LAK ΔSCF on r2SCAN geometries predicts that a Zn atom (neighbours O at 1.94, 1.96 and 2.05 Å; H at 1.66 Å; nearest metal Ga at 2.91 Å; 1.66 Å from the defect) at an O vacancy holding one H (charge +1; as H on metal; the missing O was bonded to 1 In and 2 Zn; nearest metals Zn at 1.9 Å, In at 1.9 Å, Zn at 1.9 Å, Ga at 3.5 Å and Ga at 3.7 Å) in amorphous InGaZnO_x (In/Ga/Zn molar ratio 1/2/1) (remark: not checked against measurements; a learned potential made the glass; includes a lasting rearrangement of the glass; without the cell's charged background, about 0.2 eV higher per unit of positive charge) has a XPS chemical shift ΔE_b of the Zn 2p level relative to its mean in the defect-free film of 0.54 eV.

r2SCAN on r2SCAN+rVV10 geometries predicts that a Si atom (bonded to 3 C and Cl) of intact adsorbed SiMe3Cl on clean monoclinic HfO2(001) slab (adsorption density 0.95 nm⁻²) (remark: the surface is metastable, as it has a lower form; at best metastable, as a reacted form is lower; a bond of the surface opens) has a ground-state Bader charge of Si of 2.77 e, a final-state partial charge on Si from Bader analysis, including the charge of the core hole of 1.84 e and an increase in the adsorbate's Bader electron population with the core hole (an overestimate of the charge transfer) of 0.12.

LAK on r2SCAN geometries gives an In atom (bonded to 5 O; 3.74 Å from the defect) at an O vacancy holding one H (charge +1; as H on metal; the missing O was bonded to 4 In; nearest metals In at 1.9 Å, In at 2.4 Å, In at 2.4 Å, In at 2.8 Å and Zn at 3.5 Å) in amorphous indium-zinc oxide (2:1 In:Zn) (remark: such values missed their lab check, which had only other elements; a learned potential made the glass) a ¹¹⁵In quadrupolar coupling constant C_Q of 303 MHz.

r2SCAN meta-GGA gives diffusion of interstitial Sn in tantalum disilicide [P6222] a Bader charge on Sn at the saddle point of -0.33 e, a local magnetic moment on Sn in the transition state of 0 μB, a saddle-point relaxation volume of 29.9 Å^3, a shortest Sn-Si interatomic distance at the saddle point of 2.42 Å and a shortest Sn-Ta interatomic distance at the saddle point of 2.62 Å.

DFT (PBEsol) gives gallium-doped zinc blende ZnO, 8.33% of cation sites, with vacancy compensation on 4.17% of cation sites (fully relaxed, single Zn42Ga4O48 SQS) (remark: not checked against measurements) an energy referenced to the wurtzite polymorph of 17.6 meV per formula unit.

DD-PBE0 on HSE06 geometries gives Be on C's site next to a vacancy of C in C [Fd-3m] (charge -2, spin 1, about C3v symmetry) (remark: such values missed their lab check; not corrected for spin contamination) a ZFS parameter D (spin-spin only) of 2803 MHz and an unsigned ZFS E value (electron spin dipolar term only) of 0.00 MHz.

r2SCAN meta-GGA predicts that P42/nmc-phase HfO2 whose cation sites are 6.25% Y and whose O sites are 1.56% vacant, the vacancies compensating the dopant (epitaxial constraint: polar phase (111), biaxial strain -1%, orientation of lowest energy for this phase, 1 SQS, Hf30Y2O63) (remark: the same calculation in r2SCAN+rVV10 missed its lab check; the tetragonal cell is distorted, and is tetragonal only on average) has a ΔE relative to the polar Pca2_1 film of 37.4 meV per formula unit.

PBEsol on HSE06 geometries predicts that a substitutional Pt dopant paired with interstitial Li (Pt_Si–Li_i) in diamond cubic elemental silicon [Fd-3m] (charge 0, spin 1/2, about C1 symmetry, nucleus: Si with 3 Si at 2.35 to 2.38 Å, 1 Pt at 2.36 Å and 1 Li at 2.67 Å, 2.36 Å from the atom with the most spin) (remark: the ground state is unsure) has a site spin magnetisation (Voronoi-cell integration) of 0.132 electrons.